Calculations on ordered Hf₀.₅Ti₀.₅Nb₄ [Cmmm] (+4.5% biaxial strain in the (010) plane, other dimensions held) with PET-MAD-S 1.6 (machine-learned potential) yield a lowest zone-centre optic mode frequency (negative when imaginary) of 30.59 cm⁻¹.

Calculations on HgZnCuBS₄ [I4̄] with AM05+U yield a computed band gap of 1.16 eV.